Computed values

At the r2SCAN level, wurtz-stannite MgCu$_{2}$SiS$_{4}$ (+0.5% biaxial strain in the (001) plane) shows an electron effective mass of 0.28 electron masses. When Ti (P63/mmc) is measured, the longitudinal speed of sound is 6070 m/s (298 K) and the transverse speed of sound is 3182 m/s (293 K). When Ti (hcp, P63/mmc) is measured, the Poisson's ratio is 0.33. When Ti (phase not stated) is measured, the Debye temperature is 420 K (calorimetric, from low-temperature heat capacity). According to PBEsol, Ti [#227] has an elastic constant C44 of 39.07 GPa, a largest spin moment on one atom of 0.926 μB, a Poisson's ratio (Hill average) of 0.331, a longitudinal speed of sound in a polycrystal of 5.814 km/s, a transverse speed of sound in a polycrystal of 2.923 km/s and an elastic Debye temperature of 377.0 K. According to MS0, CuPN$_{2}$ [#122] (+2.4% biaxial strain in the (001) plane) has a volume of 10 Å³ per atom. According to LDA, ordered Mg$_{0.5}$Zn$_{0.5}$InSn [#72] has a density of states within about 0.4 eV of the Fermi level of 0.398 states/eV per atom. According to SevenNet-0 (machine-learned potential), B19 MoRh [#51] (+2% biaxial strain in the (100) plane, other dimensions held) has an energy relative to the unstrained cell of 20.22 meV/atom and a mean in-plane stress, positive in tension of 10.39 GPa. At the HSE06 level, Ca$_{2}$YSbO$_{6}$ [#225] shows a theoretical band gap of 5.0 eV. According to r²SCAN+rVV10, SnGeTe$_{3}$ [#14] has a theoretical smallest direct gap of 0.544 eV. According to PET-OMat-S (machine-learned potential), LaRe$_{2}$B$_{2}$ [#139] has a shear modulus (Hill average) of 38.40 GPa, a Young's modulus (Hill average) of 102.5 GPa, an elastic constant C11 of 270.0 GPa, an elastic constant C12 of 45.96 GPa, an elastic constant C13 of 43.18 GPa and an elastic constant C33 of 154.0 GPa. In experiments on InF3 (R-3c), the band gap is 8.2 eV. According to GW (G0W0 from PBE), InF3 [R-3c] has a theoretical smallest direct gap of 7.513 eV. According to BEEF-vdW, gamma-Cu$_{3}$Sn has a density of states within about 0.2 eV of the Fermi level of 0.217 states/eV per atom and a mean Fermi velocity of 12.32 10⁵ m/s. In experiments on TiAl (γ, P4/mmm), the bulk modulus is 110 GPa (298 K). At the rev-vdW-DF2 level, gamma-TiAl [P4/mmm] shows a bulk modulus of 117 GPa. According to PBEsol+DMFT, CrCoPt$_{6}$ [#99] (+1% biaxial strain in the (001) plane) has a theoretical band gap of 0.0 eV.